DFT results

* regular Si-Si bond with added F near the interface of SiO2 on Si(001), 0.2 Å into the amorphous SiO2 from interface 2: DFT (r2SCAN) (remark: one site in one model; the passivant doesn't stay bonded at the defect; the same calculation in HSE06 missed its lab check) transition level above valence band of Si (+1/-1) 0.33 eV
* a Si dangling bond (backed by two Si and one O) near the interface of HfO2/SiO2 on Si(001) (model 2), 0.6 Å into the Si from interface 1, the upper (001) face of Si against SiO2: hybrid DFT (HSE06) (remark: one site in one model; this method failed its lab check) transition level above valence band of Si (0/-1) 1.09 eV, transition level below conduction band of Si (0/-1) 0.03 eV, transition level above valence band of amorphous SiO2 (0/-1) 5.06 eV, transition level below conduction band of amorphous SiO2 (0/-1) 2.41 eV, transition level above valence band of amorphous HfO2 (0/-1) 4.42 eV, transition level below conduction band of amorphous HfO2 (0/-1) 1.13 eV
* H-decorated N_Si near the (001) Si–Al₂O₃ interface, 3.5 Å into the Si from interface 1, the upper (001) face of Si against Al2O3: HISS (remark: one site in one model; one charge is only metastable; the same calculation in HSE06 missed its lab check) transition level above valence band of Si (-1/-2) 1.45 eV
* near-interface H interstitial in Si₃N₄/Si(001), 1.3 Å into the amorphous Si3N4 from interface 2, bonded to 1 N at charge +1, bonded to 1 Si at charge -1: DFT (r2SCAN) (remark: one site in one model; one charge is only metastable; a lower state of another sort isn't counted; the defect moves or rebonds away from this site; its depth differs with its charge; the same calculation in HSE06 missed its lab check) transition level above valence band of Si (0/-1) -0.26 eV
* Si₄O₅N₂ on a Si(001) substrate, Si dangling bond (backed by three Si, a model of the Pb1 centre) with P in place of the Si near the interface, 1.1 Å into the Si from interface 2: hybrid DFT (HSE06) (remark: one site in one model; one charge is only metastable; this method missed its lab check) transition level above valence band of Si (+2/+1) -0.45 eV, transition level above valence band of Si (+2/0) -0.76 eV, transition level above valence band of Si (+1/0) -1.08 eV